zinc chromium tin fluoride ZnCrSnF6 [Cc, #9] | HSE06 | largest sphere-integrated Cr moment magnitude 3.08 μB
Y12Co6Pt [Im-3] | r2SCAN | atomic volume 23.3 Å³/atom